Computed values

gas-phase formation of Hf(C2H5)2Cl2 and Zn(C2H5)Cl from Hf(C2H5)Cl3 and Zn(C2H5)2 via ligand exchange
functional: r2SCAN-D4//ωB97X-D3(BJ)
remark: not checked against measurements; the saddle lies below the separated products; a lower saddle may exist; part of the path wasn't followed, so the barrier may be higher
relative enthalpy ΔH of the singlet TS at 298 K (separated reactants as zero): -2.0 kJ/mol

gas-phase protolysis MoCp2Cl2 + N2H4 → Mo(NH2NH)Cp2Cl + HCl
functional: r2SCAN-D4//ωB97X-D3(BJ)
remark: the same calculation in ωB97M-V missed its lab check on activation energies
singlet TS enthalpy at 298 K with respect to the isolated reactants (step 1 of 2): 88.3 kJ/mol

the gas-phase ligand exchange Rh(Me-amd)(CO)2 + Al(CH3)3 → Rh(CH3)(CO)2 + Al(Me-amd)(CH3)2, Me-amd: N,N'-dimethylacetamidinate
functional: PW6B95-D3(BJ)//ωB97X-D3(BJ)
remark: not checked against measurements; one step's saddle wasn't found in DFT
singlet TS enthalpy at 298 K with respect to the isolated reactants (step 1 of 2): -53.1 kJ/mol

gas-phase formation of RhH2Cl and SiH3Cl from RhHCl2 and SiH4 via ligand exchange
functional: CCSD(T)//ωB97X-D3(BJ)
remark: not checked against measurements; DFT didn't confirm the whole path; the saddle lies below the separated products; a large T1 diagnostic; part of the path wasn't followed, so the barrier may be higher; its basis overbinds saddles with such heavy atoms, so the barrier is probably too low
relative enthalpy ΔH of the singlet TS at 298 K (separated reactants as zero): -111.8 kJ/mol

gas-phase ligand exchange MoH2(EtCp)2 + AlH3 → MoH3(EtCp) + AlH2(EtCp)
functional: r2SCAN-D4//ωB97X-D3(BJ)
remark: not checked against measurements
singlet TS enthalpy at 298 K with respect to the isolated reactants (step 1 of 2): 67.5 kJ/mol

the gas-phase oxidative addition Rh(acac) + H2S → RhH(acac)(SH), acac: acetylacetonate
functional: PBE0-D3(BJ)//ωB97X-D3(BJ)
remark: the same calculation in ωB97M-V missed its lab check on activation energies; a ground state's spin is unsure
singlet TS enthalpy at 298 K with respect to the isolated reactants (step 2 of 2): -122.1 kJ/mol

gas-phase formation of WBr4Cl and TiBrCl3 from WBr5 and TiCl4 via ligand exchange
functional: ωB97M-V//ωB97X-D3(BJ)
remark: not checked against measurements; strong spin-orbit coupling is left out
H(TS) − H(separated reactants) at 298 K, doublet path, step 1 of 2: -11.3 kJ/mol

the gas-phase insertion SiH3N(CH3)2 + GeH2 → CH3N(CH3)SiH2GeH3
functional: r2SCAN-D4//ωB97X-D3(BJ)
remark: the same calculation in ωB97M-V missed its lab check on activation energies; part of the path wasn't followed, so the barrier may be higher
relative enthalpy ΔH of the singlet TS at 298 K (separated reactants as zero): -81.5 kJ/mol

formation of RhH(SiCl3)Cl(PF3) from RhCl(PF3) and SiHCl3 by gas-phase oxidative addition
functional: ωB97M-V//ωB97X-D3(BJ)
remark: this method missed its lab check on activation energies
H(TS) − H(separated reactants) at 298 K for triplet step 2 of 2: 55.7 kJ/mol

gas-phase formation of TiClF3 and SnCl3F from TiF4 and SnCl4 via ligand exchange
functional: PBE0-D3(BJ)//ωB97X-D3(BJ)
remark: not checked against measurements
singlet TS enthalpy at 298 K with respect to the isolated reactants (step 1 of 2): 31.8 kJ/mol

the gas-phase oxidative addition Ru(acac)2(CO) + N2H4 → Ru(acac)2(NH2)2(CO), acac: acetylacetonate
functional: PBE0-D3(BJ)//ωB97X-D3(BJ)
remark: the same calculation in ωB97M-V missed its lab check on activation energies; spin-contaminated
singlet TS enthalpy at 298 K with respect to the isolated reactants (step 2 of 2): 110.7 kJ/mol

gas-phase ligand-exchange reaction Ir(acac)(1,5-cod) + BCl3 → Ir(1,5-cod)Cl + BCl2OC(CH3)(CHC(CH3)(O)), acac: acetylacetonate, cod: 1,5-cyclooctadiene
functional: r2SCAN-D4//ωB97X-D3(BJ)
remark: not checked against measurements
singlet TS enthalpy at 298 K with respect to the isolated reactants (step 2 of 2): -28.3 kJ/mol